Computed values

- CrPd2Pt [P4/mmm]: DFT (r2SCAN) largest spin moment within a sphere 3.37 μB
- Pb5MnS6 [C2/m]: r2SCAN+rVV10 net magnetic moment 0.00 μB/atom
- Li3CeBr6 [C2]: r2SCAN+U volume 27.9 Å³/atom
- Rb3Y3PuS8 [R-3m]: r2SCAN+rVV10 effective density of valence states at 300 K 7.5e+19 per cm³, distance to the next valence band of its spin 0.00 eV, distance to the valence top of the other spin 0.47 eV
- ScMg3Cu8 [R3m]: DFT (r2SCAN) colour CIELAB (L*) 86, colour CIELAB (a*) 1, colour CIELAB (b*) 8, colour CIELAB (C*) 8
- Ca2SnMoO6 [P21/c]: DFT (r2SCAN) energy above hull 87 meV/atom, cohesive energy 5.53 eV/atom, density 5.32 g/cm³, formation energy with spin-orbit coupling -2.519 eV/atom
- LiInSbS4 [Imma]: DFT (r2SCAN) nearest neighbours (Li–S) 2.41 Å, nearest neighbours (In–S) 2.61 Å, nearest neighbours (Sb–S) 2.63 Å
- Mn2FeAl [Imm2]: DFT (r2SCAN) plasma frequency 2.49 eV, rms Fermi velocity 2.72 ×10⁵ m/s, resistivity times mean free path 22.5 ×10⁻¹⁶ Ω m², lowest plasma frequency 1.51 eV, highest plasma frequency 2.94 eV, resistivity times mean free path along best axis 16.1 ×10⁻¹⁶ Ω m²
- CaPa2S6 [P-31m]: r2SCAN+rVV10 mean electron effective mass 10.00 m_e
- C10H10N6 [P-1]: r2SCAN+rVV10 shifted to the HSE06 gap onset of direct absorption at 1 per μm 5.52 eV, calculated onset above band gap 0.01 eV, onset of direct absorption at 10 per μm 5.57 eV, direct absorption at 589 nm 0.00 per μm, efficiency of an ideal solar cell 0.5 μm thick by direct absorption 0.0 %
- Cr2MnC2 [Cmcm]: DFT (r2SCAN) (remark: metallic, and in good metals electrons carry most of the heat) bulk over shear modulus 1.65, longitudinal sound speed 7.74 km/s, transverse sound speed 4.48 km/s, mean sound speed 4.97 km/s, Debye temperature 710 K, minimum lattice thermal conductivity 2.1 W/(m K)
- Sr2Ir2O7 [Fd-3m]: DFT (r2SCAN) permittivity at 633 nm (ε1) 0.24, permittivity at 633 nm (ε2) 0.79
- La2ScRh4Sn3 [P-4m2]: DFT (r2SCAN) wavelength (dip in reflectance) 670 nm, reflectance (dip in reflectance) 46 %
- Cs2FeCl4 [I4/mmm]: r2SCAN+U+rVV10 shifted to the HSE06 gap refractive index at 589 nm (across c) 1.75, refractive index at 589 nm (along c) 1.76
- Nb6PtAl [Pm-3]: DFT (r2SCAN) cohesive energy with spin-orbit coupling 6.22 eV/atom
- CsCuFeF6 [P1]: r2SCAN+U electron density of states mass 19 m_e, effective density of conduction states at 300 K 2.1e+21 per cm³, distance to the next conduction band of its spin 0.33 eV, hole mass 24 m_e, hole density of states mass 12 m_e, effective density of valence states at 300 K 1.1e+21 per cm³